Calculated properties

Calculations on VSSe (#8) (constrained to the MoSSe lattice) with rev-vdW-DF2 yield an electronic DOS in a window of about ±0.2 eV centered on the Fermi energy of 0.507 states/eV per atom, a spin polarization near the Fermi level of -26.89 % and a maximum site-projected spin moment of 0.813 μB.